First-principles data

B3 beryllium selenide was studied in GW (G₀W₀@PBE), where its calculated energy band gap equals 3.81 eV. In experiments on it, the band gap is 4.2 eV.
Within HSE06, GeO (germanium(II) oxide) [Pnma, orthorhombic] is found to have a calculated energy band gap of 2.10 eV.
Within LDA, Zr3Si3N8 [R3, rhombohedral] (+2.4% biaxial strain in (0001), no Poisson relaxation) is found to have a calculated energy band gap of 2.31 eV.
AlIn2N3 [P-3m1, trigonal] (P = 8 GPa) was studied in LDA, where its calculated energy band gap equals 1.41 eV.
A freestanding sheet of GeSSe was studied in HSE03, where its calculated energy band gap equals 0.47 eV.
VHfO4 [P21, monoclinic] was studied in r2SCAN (remark: doubtful: so small a gap may close between the k-points), where its calculated energy band gap equals 0.07 eV.
Within PBE0, Ga4SbAs3 [P-43m, cubic] is found to have a calculated energy band gap of 1.31 eV. As measured, GaAs0.75Sb0.25 (alloy, F-43m) has a band gap of 1.08 eV (film, 300 K, photoemission).
Within r2SCAN, a freestanding sheet of SnMoSe4 is found to have a calculated energy band gap of 0.00 eV.
AlInPAs [Pmm2, orthorhombic] (biaxial ε_∥ = +0.75%, (001) plane) was studied in HSE06@PBE, where its calculated energy band gap equals 1.80 eV.
Within LDA, GeSi9 [I-4, tetragonal] is found to have a calculated energy band gap of 0.48 eV.
Al2Sc6CN [Fm-3m, cubic] was studied in r2SCAN, where its calculated energy band gap equals 0.00 eV.
Within PBE, HfZrCr4N6 [P3m1] (on the lattice of HfZrTi4N6) (remark: doubtful) is found to have a calculated energy band gap of 0.00 eV.
Within PBEsol, PtCo2RuSi8 [Pmmm, orthorhombic] (P = 12 GPa) is found to have a calculated energy band gap of 0.00 eV.
Within optB86b-vdW, CuNaO [I4/mmm, tetragonal] (biaxial ε_∥ = -2.4%, (001) plane) is found to have a calculated energy band gap of 1.31 eV.
Within rSCAN, In3P2As [Cm] (Cm order with 50% unlike pairs) is found to have a calculated energy band gap of 0.70 eV.
PbZnO2 [P4mm, tetragonal] (+1.6% uniaxial deformation along [110], cell otherwise fixed) was studied in GLLB-SC, where its calculated energy band gap equals 3.20 eV.
Within PBE+D3(BJ), GaIn3Te2Se2 [Cm, monoclinic] (-0.5% [100] uniaxial strain) is found to have a calculated energy band gap of 0.19 eV.
Within HSE06, CuH4NiO4 [P-1] is found to have a calculated energy band gap of 3.60 eV.
Within B3LYP, Ge5C3 [P-43m, cubic] (+2% uniaxial deformation along [001], cell otherwise fixed) is found to have a calculated energy band gap of 0.55 eV.
Co21Zr2B6 [Fm-3m, cubic] was studied in LDA, where its calculated energy band gap equals 0.00 eV.
Sn2LaKO6 [P4/mmm, tetragonal] (biaxial ε_∥ = +1%, (001) plane) was studied in HSE06@PBE, where its calculated energy band gap equals 2.99 eV.
K2SeCl3I3 [R3m, rhombohedral] (P = 2 GPa) was studied in PBEsol, where its calculated energy band gap equals 0.86 eV.
YSeH [P-6m2, hexagonal] (-1.2% [11-20] uniaxial strain) was studied in GW (G₀W₀@PBE), where its calculated energy band gap equals 2.45 eV.
Al2PAs [R3m, rhombohedral] (biaxial ε_∥ = -3.6%, (11-20) plane) was studied in PBE0@PBE, where its calculated energy band gap equals 2.08 eV.